DFT results

The removal of one surface atom as GeF(g) on H-terminated Ge(111) (one H per top Ge atom) with 0.8 H per nm² replaced by F (1.25 nm^2 surface supercell) was studied in RPBE//r²SCAN+rVV10 (remark: not checked against measurements; an upper bound), where its E_rem, lowest value among the sites found, any ligands sourced from the surface equals 3.46 eV.
Within r²SCAN+rVV10, the removal of one surface atom as GaBr3(g) on initially bare GaN(10-10), after adsorbing 9.1 HBr per nm² (0.99 nm² cell) (remark: not checked against measurements; a rebuilt layer, which a real surface needn't reach; an upper bound) is found to have an E_rem, lowest value among the sites found, any ligands sourced from the surface of 0.69 eV.
The removal of one surface atom as SiF4(g) on F/4H-SiC(11-20) at 29.8 F per nm², starting from the bare surface (1.07 nm^2 surface supercell) was studied in RPBE//r²SCAN+rVV10 (remark: not checked against measurements; a rebuilt layer, which a real surface needn't reach; an upper bound), where its E_rem, lowest value among the sites found, any ligands sourced from the surface equals -2.58 eV.